crystal; system; method; remark; result
nitrided SiO₂/4H-SiC(112̄0); "C on Si's site (charge 0; 2.3 Å into the 4H-SiC from the interface; nearest its centre are C at 0.0 Å, N at 1.6 Å and C at 1.6 Å) in a stack"; PBEsol on HSE06 geometries; "atoms' shifts narrowly missed their lab check; one small model of the interface"; "initial-state N 1s binding energy shift due to the defect, for a single atom 1.6 Å from the defect centre 0.54 eV; initial-state C 1s binding energy shift due to the defect, for a single atom 1.6 Å from the defect centre 0.76 eV; defect-induced initial-state C 1s binding-energy shift averaged over 2 atoms 1.7 Å from the defect center 0.76 eV; defect-induced initial-state Si 2p binding-energy shift averaged over 2 atoms 2.9 Å from the defect center 0.06 eV; mean initial-state Si 2p core-level shift (CLS) in binding energy due to the defect for 2 atoms at 3.0 Å from its centre (lower in value of 2 inequivalent sets there) -0.03 eV; mean initial-state Si 2p core-level shift (CLS) in binding energy due to the defect for 3 atoms at 3.0 Å from its centre (higher in value of 2 inequivalent sets there) 0.04 eV"
diamond-cubic germanium; P_Ge–Al_Ge center, at the measured lattice, charge 0, C3v symmetry, local vibrational mode: the 2nd highest of 3, 2-fold degenerate; r2SCAN; -; "proportion of the vibrational mode's kinetic energy localised on the aluminum of the defect 0.73; largest single-atom fractional contribution to the mode kinetic energy among the 3 Ge neighbors 2.45 Å away from the Al of the defect 0.07; squared amplitude of the normalized mass-weighted eigenvector on a Ge atom 2.45 Å from the defect Al, 2nd largest of 3 such values 0.07; mode KE fraction on one Ge at 2.45 Å from defect Al (3rd highest of 3 values) 0.07; proportion of the vibrational mode's kinetic energy localised on the phosphorus of the defect 0.04"
an O vacancy with 2 N in place of 2 O beside it near the interface of amorphous Al2O3 on amorphous InGaZnO4; 0.4 Å into the amorphous Al2O3 from interface 2; HISS; "one site in one model; shallow levels aren't counted; involves a charge at which two N have bonded as N2 or its anion; the defect moves or rebonds away from this site; includes a wider rearrangement of the stack"; stable charge state at the VBM of amorphous InGaZnO₄ 6 e
amorphous InGaZnO_x (In/Ga/Zn molar ratio 4/1/1); "O atom (bonded to 4 In; 3.89 Å from the defect) at an O vacancy (charge +2; the missing O was bonded to 3 In; nearest metals In at 2.3 Å, In at 2.4 Å, In at 2.8 Å, In at 3.6 Å and In at 3.6 Å)"; HSE06 on r2SCAN geometries; "such values missed their lab check; a learned potential made the glass; includes a lasting rearrangement of the glass"; electric quadrupole coupling constant C_Q of the O-17 nucleus 4.53 MHz
Al(OH)₂Cl + H₂O → Al(OH)₃ + HCl (gas-phase protonolysis); -; CCSD(T)//ωB97X-D3(BJ); -; H(products) − H(reactants) at 298 K 19.4 kJ mol⁻¹
hydroxylated m-HfO₂(001) slab carrying 7.6 bridging OH groups per square nanometre; "reaction O-H* + O-AlMe2* → (O)2AlMe* + CH4 (later ligand exchange; following O-H* + AlMe3 → O-AlMe2* + CH4; the grafted Al is bonded to two O and one OH of the surface), periodic cell with a 1.06 nm² cross section"; r2SCAN+rVV10; charges from the smooth valence density; "transition-state Bader charge of the reacting oxygen atom -1.34 e; transition-state Bader charge of the reacting hydrogen atom 0.44 e; transition-state Bader charge of the reacting aluminum atom 2.42 e; transition-state Bader charge of the reacting carbon atom -0.52 e"
amorphous InGaZnO_x (In/Ga/Zn molar ratio 1/2/1); "O atom (neighbours Ga at 1.77 Å (which has 3 O), Zn at 1.98 Å (4 O), In at 2.10 Å (5 O); 3.03 Å from the defect) at an O vacancy (charge 0; the missing O was bonded to 1 In and 2 Ga; nearest metals Ga at 1.6 Å, In at 1.9 Å, Ga at 2.4 Å, Zn at 2.8 Å and In at 3.6 Å)"; r2SCAN; "such values missed their lab check; a learned potential made the glass"; "electric quadrupole coupling constant C_Q of the O-17 nucleus 5.91 MHz; asymmetry η_Q of the quadrupole coupling tensor 0.57"
amorphous InGaZnO_x (In/Ga/Zn molar ratio 1/3/2); O atom (bonded to 2 Ga and 1 Zn at 1.84 to 1.98 Å), defect-free, melt-quenched sample 8; r2SCAN with semicore states; "such values missed their lab check; a learned potential made the glass"; electric quadrupole coupling constant C_Q of the O-17 nucleus 5.65 MHz
monoclinic gallium(III) oxide; Sn_Ga–Li_Ga center, charge 0, spin 1/2, on the Ga site with 6 O at a mean 2.00 Å and the Ga site with 6 O at a mean 2.00 Å, about C1 symmetry, nucleus: O with 2 Ga at 1.90 to 2.05 Å and 1 Li at 2.15 Å, with the most spin; HSE06; -; "isotropic hyperfine interaction with the oxygen-17 nucleus -50.5 MHz; ¹⁷O anisotropic HFCC A_aniso (A∥ = A_iso + 2A_aniso) -132 MHz; ¹⁷O quadrupole coupling constant -14.4 MHz; asymmetry of the EFG tensor 0.50; Voronoi atomic spin population ρ 0.896 electrons; s-orbital spin population in the atom's PAW sphere 0.013 electrons"
bare Mo(110); O atom (bonded to C and Hf) of intact adsorbed Hf(OtBu)4, coverage 0.65 per nm²; r2SCAN on r2SCAN+rVV10 geometries; -; "atoms-in-molecules (AIM) charge on O in the ground state -1.23 e; O Bader charge (core-hole state, incl. hole charge) -0.73 e; gain in QTAIM electron population of the adsorbate due to the core hole (exaggerates the charge transfer) 0.70"
a-SiBCN containing 8 at.% H (Si₂₈B₂₄N₅₄C₈H₁₀ cell); one NO molecule, single-cell bottleneck, center-to-nearest-atom distance 1.73 Å in the pristine glass, closest approach 2.03 Å between O and H; transition-state theory on r2SCAN+rVV10; "not checked against measurements; the glass is a bond-switching model; the search can miss sites where the gas takes an electron or reacts; may hold only below about 10^4 Pa; for the intact gas, which may also react with the glass; what the saddle joins is unconfirmed; the barrier is only a lower bound for its path; the top is approximate, as no saddle converged; uncertain by an order of magnitude or more; a real film may be far more permeable"; log_10 of the 25 °C dilute-gas permeability through that cell, expressed in mol s⁻¹ m⁻¹ Pa⁻¹ -17.9
the reaction Ir(cod)(Cp)* + O* → Ir(cyclo[CCH2CH2CHCHCH2CH2CH])(Cp)* + OH* on Ir(211) precovered with 7.7 O per nm²; 1.82 nm² cell, cod: 1,5-cyclooctadiene; rev-vdW-DF2; "this method missed its lab check on clean surfaces' barriers; the clean surface was searched harder than the layer; it binds differently on the clean surface; the clean surface's cell may differ in width"; ΔE_a,app (covered − clean), with gas-phase reference states 1.89 eV